Compound; Space group; Case; Method; Remark; ΔE_sub [eV]
ordered W0.25Mo0.75SeTe; P3m1; substitutional Bi on the Te site (site 1 of 4), site fraction 1/16; optB88-vdW; doubtful: it includes the strain energy of another functional's geometry; 1.3
YScTa2O8; P2; substitutional W on the Ta site (site 1 of 2), site fraction 1/4; optB88-vdW; doubtful: it includes the strain energy of another functional's geometry; 3.7
YScInN3; Imm2; substitutional Al on the In site, site fraction 1/5; PET-OMat-S (machine-learned potential); -; -2.0
ZrTi2N3; C2/m; Bi substituting for Ti, 1 in 10; PBE; -; 7.7